Simulation summary

SrPtSi$_3$ [I4mm] was studied in r2SCAN meta-GGA, where its resistivity times mean free path, ρλ (along c) equals 19.86 10⁻¹⁶ Ω m².
Within r2SCAN meta-GGA, HfPdNi2Ge2 [P4mm] (+3% biaxial strain in the (001) plane) is found to have a resistivity times mean free path, ρλ (along c) of 12.06 10⁻¹⁶ Ω m², an energy relative to the unstrained cell of 9.367 meV/atom and a mean in-plane stress, positive in tension of 3.327 GPa.
BaRu$_2$SiP [I4mm] was studied in r2SCAN meta-GGA, where its resistivity times mean free path, ρλ (along c) equals 15.30 10⁻¹⁶ Ω m².
La$_2$ScAg$_3$ [P4/mmm] was studied in r2SCAN meta-GGA, where its resistivity times mean free path, ρλ (along c) equals 16.66 10⁻¹⁶ Ω m².
Mg$_5$Ag [R32] was studied in GGA-PBEsol, where its resistivity times mean free path, ρλ (along c) equals 11.63 10⁻¹⁶ Ω m².
Within GGA-PBEsol, GaSi$_5$ [P$\bar{6}$m2] is found to have a resistivity times mean free path, ρλ (along c) of 6.340 10⁻¹⁶ Ω m².
CaAgCu [P4/nmm] was studied in r2SCAN meta-GGA, where its resistivity times mean free path, ρλ (along c) equals 39.99 10⁻¹⁶ Ω m².
NbNiSn [P6$_3$/mmc] was studied in r2SCAN meta-GGA, where its resistivity times mean free path, ρλ (along c) equals 13.44 10⁻¹⁶ Ω m².
CaCu2Ga3 [P6/mmm] was studied in r2SCAN meta-GGA, where its resistivity times mean free path, ρλ (along c) equals 13.60 10⁻¹⁶ Ω m².
Nb3Ni2 [I4/mmm] was studied in r2SCAN meta-GGA, where its resistivity times mean free path, ρλ (along c) equals 17.21 10⁻¹⁶ Ω m².
Hf$_2$Pt$_3$Al [R$\bar{3}$m] was studied in r2SCAN meta-GGA, where its resistivity times mean free path, ρλ (along c) equals 13.57 10⁻¹⁶ Ω m².
BaAl5 [P6/mmm] (on the lattice of BaGa5) was studied in r2SCAN meta-GGA, where its resistivity times mean free path, ρλ (along c) equals 30.12 10⁻¹⁶ Ω m².
Within r2SCAN meta-GGA, BaAlAgGe2 [I-4m2] (on the lattice of BaMgAgGe2) is found to have a resistivity times mean free path, ρλ (along c) of 34.00 10⁻¹⁶ Ω m².
SrZn$_3$Ag$_2$ [P6/mmm] was studied in r2SCAN meta-GGA, where its resistivity times mean free path, ρλ (along c) equals 9.936 10⁻¹⁶ Ω m².
In$_2$NAs [R3m] (lattice parameters set to In$_2$NP values) was studied in r2SCAN meta-GGA, where its resistivity times mean free path, ρλ (along c) equals 118.9 10⁻¹⁶ Ω m² and its mean Fermi velocity equals 3.662 10⁵ m/s.
Within GGA-PBEsol, Ba$_2$Li [I4/mcm] (lattice parameters set to Ba$_2$Zn values) is found to have a resistivity times mean free path, ρλ (along c) of 15.51 10⁻¹⁶ Ω m².
Within r2SCAN meta-GGA, MgLaCu [P4/nmm] is found to have a resistivity times mean free path, ρλ (along c) of 35.22 10⁻¹⁶ Ω m².
AlB2-type scandium diboride [P6/mmm] was studied in GGA-PBEsol, where its resistivity times mean free path, ρλ (along c) equals 10.87 10⁻¹⁶ Ω m².
Mo$_3$Rh$_2$Pt [P3m1] was studied in r2SCAN meta-GGA, where its resistivity times mean free path, ρλ (along c) equals 16.20 10⁻¹⁶ Ω m².
YZrIn [P6$_3$/mmc] (lattice parameters set to ScZrIn values) was studied in r2SCAN meta-GGA, where its resistivity times mean free path, ρλ (along c) equals 6.804 10⁻¹⁶ Ω m².
Within GGA-PBEsol, CdNi [R$\bar{3}$m] is found to have a resistivity times mean free path, ρλ (along c) of 9.029 10⁻¹⁶ Ω m².
Within r2SCAN meta-GGA, BaLaPd$_2$Sb$_2$ [P$\bar{3}$m1] is found to have a resistivity times mean free path, ρλ (along c) of 1484 10⁻¹⁶ Ω m².
Within r2SCAN meta-GGA, Hf$_2$CAs [R3m] (remark: doubtful: two programs disagree under PBEsol) is found to have a resistivity times mean free path, ρλ (along c) of 23.50 10⁻¹⁶ Ω m².
Within r2SCAN meta-GGA, AuIn$_2$Ag$_2$Sb [R$\bar{3}$m] is found to have a resistivity times mean free path, ρλ (along c) of 14.01 10⁻¹⁶ Ω m².